harmonic transition-state theory on r²SCAN+rVV10//rev-vdW-DF2 predicts that CH2CO* → CHCO* + H* on Ru(10-15) (remark: the same calculation in rev-vdW-DF2 missed its lab check on barriers) has a log10 of the forward rate constant in s⁻¹ (200 °C) of 9.8, a log10 of the forward rate constant in s⁻¹ (300 °C) of 10.4, a log10 of the forward rate constant in s⁻¹ (400 °C) of 10.8, a log10 of the backward rate constant in s⁻¹ (300 °C, per site at unit coverages) of 5.1 and a log10 of the reaction probability per collision from the gas (300 °C) of 0.0.